crystal	symmetry	theory	average electron effective mass [mₑ]
Cs2HfBr4F2	I4/mmm	r²SCAN+rVV10	1.60